Ni2FeSbO6 (R3), (11-23) surface by r2SCAN+U (remark: may be polar) -> surface energy 1.5 J/m²
holmium tantalum oxide HoTa7O19 (P-6c2, no. 188), (10-11) facet by r2SCAN -> surface energy 1.3 J/m²